{"formula": "C", "sg": "Fd-3m", "case": "Al on C's site next to Be on C's site, charge +1, spin 1, about C3v symmetry, nucleus: C with 4 C at 1.53 to 1.55 Å, 2.42 Å from the atom with the most spin, mean of 3 alike", "xc": "PBEsol on HSE06 geometries", "¹³C isotropic hyperfine parameter a_iso [MHz]": 4.95, "¹³C anisotropic hyperfine parameter b (A∥ = a + 2b) [MHz]": 1.80, "Voronoi spin population of the atom [electrons]": 0.025}
{"formula": "4H-silicon carbide", "sg": "P63mc", "case": "carbon antisite on the silicon site next to magnesium incorporated on the silicon sublattice (CSi–MgSi), 4H polytype, charge -1, spin 1/2, on the quasi-cubic site of Si and the quasi-cubic site of Si, about C1 symmetry, nucleus: C with 1 C at 1.57 Å, 2 Si at 1.92 to 1.93 Å and 1 Mg at 2.26 Å, with the most spin", "xc": "HSE06", "¹³C isotropic hyperfine parameter a_iso [MHz]": 72.4, "¹³C anisotropic hyperfine parameter b (A∥ = a + 2b) [MHz]": 58.2, "Voronoi spin population of the atom [electrons]": 0.614, "s-projected spin magnetization within the atom's PAW sphere [electrons]": 0.021, "integrated p spin density inside the atomic PAW sphere [electrons]": 0.326}